DFT results

With PBE+D3(BJ), we obtain for selenium tetrachloride (P212121, #19) (remark: doubtful) a m_e* of 1.90 mₑ. Calculations on Pb2SSe (Amm2) with rev-vdW-DF2 yield a lattice parameter along the a axis of 4.389 Å, a length of lattice vector b of 4.215 Å, a lattice parameter c of 11.84 Å, a ρ of 7.969 g/cm³, an average nearest-neighbor distance ⟨d_NN⟩ of 2.779 Å and a d_min(Pb–any atom) of 2.711 Å. Calculations on MgZnO2 (C2/m) (+3% biaxial strain in the (001) plane) with PBEsol yield a m_e* of 0.25 mₑ. With HSE06@PBE, we obtain for SnSSe (Cm, #8) (-1% uniaxial strain parallel to [010]) a calculated direct gap E_g,dir of 1.417 eV. With HSE06, we obtain for ScAgS2 (R3m, #160) a calculated bandgap energy of 2.11 eV. Calculations on PbRu2SnO6 (P4/mmm) (at 8 GPa) with PBEsol yield an atomic volume of 11.7 Å³ per atom. With PBEsol, we obtain for V2HfSi (Fm-3m, #225) (+3% uniaxial strain parallel to [001]) (remark: doubtful) a density of states N(E) averaged over approximately E_F ± 0.2 eV of 0.966 states/eV per atom, a Fermi-surface average of v_F of 1.939 10⁵ m/s, an energy difference ΔE with respect to the unstrained lattice of 1.644 meV per atom and a uniaxial stress (tension positive) of 1.250 GPa. Calculations on Ca4PSbO (Cmcm) (Amm2 order with 78% unlike pairs) with r²SCAN yield a m_e* of 0.28 mₑ. Calculations on GaAl2As3 (I-4m2, #119) with PET-MAD-S 1.6 (machine-learned potential) yield an incompressibility of 67 GPa. Calculations on Si5C3Ge2 (R3m) with PET-OMat-S (machine-learned potential) (remark: without LO-TO splitting) yield a highest phonon wavenumber at q = 0 (without LO–TO splitting) of 807 cm⁻¹. With HSE06@PBE, we obtain for CdMgF4 (Cmmm) a calculated direct gap E_g,dir of 6.521 eV. With SevenNet-0 (machine-learned potential), we obtain for TaVS5 (Amm2, #38) (remark: without LO-TO splitting) a highest phonon wavenumber at q = 0 (without LO–TO splitting) of 482 cm⁻¹. With r²SCAN, we obtain for titanium orthosilicate (P21/c, #14) a m_e* of 1.57 mₑ. With PBEsol, we obtain for PbSiGe2 (P3m1, #156) (under biaxial strain of +1.6% in the (0001) plane, other dimensions fixed) a density of states N(E) averaged over approximately E_F ± 0.4 eV of 0.173 states/eV per atom, an energy difference ΔE with respect to the unstrained lattice of 5.191 meV per atom and a mean in-plane stress (negative in compression) of 1.926 GPa. With PBE, we obtain for AgLiTaNbO6 (R3, #146) (+1% uniaxial strain parallel to [0001]) a calculated direct gap E_g,dir of 2.317 eV. Calculations on HfZrGe2O8 (Cm, #8) with r²SCAN yield a harmonic average of the effective mass of holes over crystal directions of 3.405 mₑ.